DFT results

rev-vdW-DF2 on r²SCAN+rVV10 geometries predicts that the reaction La-O + CH3OH → La-OCH3 + H-O of one molecule with one La-O bond in La₂Si₂O₇ with an amorphous structure (lowest among the bonds of this kind examined) (remark: barely checked against measurements; a learned potential made the glass; probably about 0.2 eV too low, to judge by coupled cluster on molecules; the search is unsure in glasses with a metal; the molecule may have easier ways to react) has a reaction barrier measured from the free molecule and the empty glass of -0.42 eV. PBE0-D3(BJ) on r²SCAN+rVV10 geometries gives the reaction Si-O + HBr → Si-Br + H-O of one molecule with one Si-O bond in Si₄O₅N₂ with an amorphous structure (averaged over 3 representative bonds) (remark: barely checked against measurements; a learned potential made the glass; probably about 0.2 eV too low, to judge by coupled cluster on molecules; at some sites the attacked bond doesn't fully break) a reaction barrier measured from the free molecule and the empty glass of 2.14 eV and a reaction barrier measured from the molecule's most stable state beside the bond of 0.82 eV. RPBE//r²SCAN+rVV10 predicts that the etch step (*N)2SiF2 + HCl(g) → (*N)SiClF2 + *NH (HCl breaking the Si-N back bond; once the site has reacted with 1 HF) on amorphous Si₃N₄ surface terminated with 4.3 NH₂ and 4.3 NH per nm² (attack on the 1.71 Å bond of the Si with pre-reaction bonds to F (1.59, 1.60 Å) and N (1.71, 1.73 Å), in a cell of 1.16 nm²) (remark: r2SCAN+rVV10 missed its lab check on barriers; a higher saddle may lie on the way; its edge-sharing tetrahedra may be unusually reactive; one patch of a glass that a learned potential made; one site of one small amorphous model; the saddle covers only a later part of the step; the saddle may be that of another motion; the surface is metastable, as it has a lower form) has a transition state energy E_TS referenced to the free reactants of 1.06 eV. rev-vdW-DF2 on r²SCAN+rVV10 geometries gives the reaction Ge-Ge + HCl → Ge-Cl + H-Ge of one molecule with one Ge-Ge bond in amorphous GeSe (at one 2.47 Å bond picked as typical, with the attacked Ge bonded to 2 Se and 2 Ge, and the leaving Ge to 2 Se and 2 Ge at angles of 91°, 102° and 151° to the bond) (remark: barely checked against measurements; a learned potential made the glass; probably about 0.2 eV too low, to judge by coupled cluster on molecules; the highest of 2 saddles; a higher saddle may lie on the way) a reaction barrier measured from the free molecule and the empty glass of 1.37 eV and a reaction barrier measured from the molecule's most stable state beside the bond of 1.76 eV. PBE0-D3(BJ) on r²SCAN+rVV10 geometries gives the reaction Si-O + NH3 → Si-NH2 + H-O of one molecule with one Si-O bond in borosilicate glass with an atomic ratio B:Si = 4:15 (modeled as Si₃₀B₈O₇₂) (r(Si–O) = 1.62 Å, θ(Si–O–B) = 126°, one bond selected for low E_TS, attacked Si CN = 4 (O), leaving O CN = 1 (B) + 1 (Si)) (remark: barely checked against measurements; the glass is a bond-switching model; probably about 0.2 eV too low, to judge by coupled cluster on molecules; the highest of 2 saddles; a higher saddle may lie on the way) a reaction barrier measured from the free molecule and the empty glass of 0.74 eV and a reaction barrier measured from the molecule's most stable state beside the bond of 0.92 eV. r²SCAN+rVV10 predicts that the reaction Si-C + H2S → Si-SH + H-C of one molecule with one Si-C bond in amorphous SiC:H dielectric whose H atomic fraction is 42% (represented by Si₄₀C₄₄H₆₀) (lowest among the bonds of this kind examined) (remark: barely checked against measurements; the glass is a bond-switching model; probably about 0.2 eV too low, to judge by coupled cluster on molecules) has a reaction barrier measured from the free molecule and the empty glass of 1.35 eV. r²SCAN+rVV10 gives the reaction Zn-O + H2 → Zn-H + H-O of one molecule with one Zn-O bond in amorphous InGaZnO4 (at one 2.05 Å bond picked for a low transition state, with the attacked Zn bonded to 4 O, and the leaving O to 2 Ga and 2 Zn at angles of 99°, 113° and 126° to the bond) (remark: barely checked against measurements; a learned potential made the glass; other bonds change too; probably about 0.2 eV too low, to judge by coupled cluster on molecules; the search is unsure in glasses with a metal; reducing the cations instead may be far more favourable) a reaction barrier measured from the free molecule and the empty glass of 0.80 eV and a reaction barrier measured from the molecule's most stable state beside the bond of 0.91 eV. r²SCAN+rVV10 predicts that the reaction Si-Si + H2 → Si-H + H-Si of one molecule with one Si-Si bond in a-SiO_x with x = 1.75 (simulation cell: Si₄₀O₇₀) (bond length 2.37 Å, site chosen for a low transition state and low product, attacked atom Si (3 O, 1 Si), leaving atom Si (3 O, 1 Si, at 107°, 110° and 112° to the bond)) (remark: barely checked against measurements; the glass is a bond-switching model; other bonds change too; probably about 0.2 eV too low, to judge by coupled cluster on molecules) has a reaction barrier measured from the free molecule and the empty glass of 2.31 eV and a reaction barrier measured from the molecule's most stable state beside the bond of 2.43 eV.